According to HSE06 hybrid DFT, the complex formed by a missing oxygen atom and a hafnium dopant on an aluminum site in alpha-aluminum(III) oxide (charge -2, spin 1/2, about C1 symmetry, nucleus: O with 3 Al at 1.83 to 1.99 Å and 1 Hf at 2.11 Å, 2.11 Å from the atom with the most spin) has a ¹⁷O HFC principal value A$_{ii}$ (lowest in magnitude) of -3.31 MHz, a principal component of A(¹⁷O) with the second-largest magnitude of -3.54 MHz, a ¹⁷O principal hyperfine coupling constant (largest in magnitude) of -22.9 MHz and a core-polarization contribution to the ¹⁷O isotropic hyperfine coupling constant of 4.32 MHz.

At the HSE06 hybrid DFT level, Ni on Zr's site in monoclinic ZrO2 [P21/c] (charge 0, spin 1, about C1 symmetry, nucleus: O with 3 Zr at 2.05 to 2.20 Å, 4.08 Å from the atom with the most spin) (remark: a lower, rearranged state exists) shows a ¹⁷O HFC principal value A$_{ii}$ (lowest in magnitude) of -0.83 MHz, a principal component of A(¹⁷O) with the second-largest magnitude of -1.02 MHz, a ¹⁷O principal hyperfine coupling constant (largest in magnitude) of -11.9 MHz and a core-polarization contribution to the ¹⁷O isotropic hyperfine coupling constant of 2.96 MHz.

At the HSE06 hybrid DFT level, N on O's site next to interstitial H in α-quartz GeO2 [P3121] (charge +1, spin 1/2, about C1 symmetry, nucleus: O with 2 Ge at 1.73 to 1.75 Å, 2.77 Å from the atom with the most spin) shows a ¹⁷O HFC principal value A$_{ii}$ (lowest in magnitude) of -0.19 MHz, a principal component of A(¹⁷O) with the second-largest magnitude of -0.45 MHz, a ¹⁷O principal hyperfine coupling constant (largest in magnitude) of -14.4 MHz and a core-polarization contribution to the ¹⁷O isotropic hyperfine coupling constant of 3.44 MHz.

At the HSE06 hybrid DFT level, the complex formed by a missing oxygen atom and a tungsten dopant on a hafnium site in monoclinic hafnium(IV) oxide [P2$_{1}$/c, #14] (charge +2, spin 1, on the O site with 3 Hf at a mean 2.08 Å, about C1 symmetry, nucleus: O with 1 W at 2.02 Å and 3 Hf at 2.19 to 2.32 Å, 2.02 Å from the atom with the most spin) shows a ¹⁷O HFC principal value A$_{ii}$ (lowest in magnitude) of 1.54 MHz, a principal component of A(¹⁷O) with the second-largest magnitude of -5.96 MHz, a ¹⁷O principal hyperfine coupling constant (largest in magnitude) of -7.76 MHz and a core-polarization contribution to the ¹⁷O isotropic hyperfine coupling constant of 2.38 MHz.

At the HSE06 hybrid DFT level, B on Si's site next to P on Si's site in HfSiO4 [I41/amd] (charge -1, spin 1/2, about C1 symmetry, nucleus: O with 1 P at 1.60 Å and 2 Hf at 2.21 to 2.27 Å, 1.6 Å from the atom with the most spin) (remark: this charge is never the stable one) shows a ¹⁷O HFC principal value A$_{ii}$ (lowest in magnitude) of -15.8 MHz, a principal component of A(¹⁷O) with the second-largest magnitude of -16.2 MHz, a ¹⁷O principal hyperfine coupling constant (largest in magnitude) of -29.7 MHz and a core-polarization contribution to the ¹⁷O isotropic hyperfine coupling constant of 2.88 MHz.

At the HSE06 hybrid DFT level, the complex formed by a titanium dopant on a gallium site and a lithium dopant on a gallium site in monoclinic gallium sesquioxide (charge 0, spin 1/2, on the Ga site with 4 O at a mean 1.84 Å and the Ga site with 6 O at a mean 2.00 Å, about C1 symmetry, nucleus: O with 2 Ga at 1.89 to 2.01 Å and 1 Li at 1.95 Å, with the most spin) shows a ¹⁷O HFC principal value A$_{ii}$ (lowest in magnitude) of 65.9 MHz, a principal component of A(¹⁷O) with the second-largest magnitude of 68.6 MHz, a ¹⁷O principal hyperfine coupling constant (largest in magnitude) of -313 MHz and a core-polarization contribution to the ¹⁷O isotropic hyperfine coupling constant of 108 MHz.

According to HSE06 hybrid DFT, Cr on Hf's site in HfZrO4 [Pc] (polar orthorhombic phase, Hf and Zr in alternate (001) planes, charge -2, spin 2, about C1 symmetry, nucleus: O with 1 Hf at 2.04 Å and 2 Zr at 2.04 to 2.14 Å, 2.66 Å from the atom with the most spin) has a ¹⁷O HFC principal value A$_{ii}$ (lowest in magnitude) of -4.63 MHz, a principal component of A(¹⁷O) with the second-largest magnitude of -4.66 MHz, a ¹⁷O principal hyperfine coupling constant (largest in magnitude) of -7.08 MHz and a core-polarization contribution to the ¹⁷O isotropic hyperfine coupling constant of 0.24 MHz.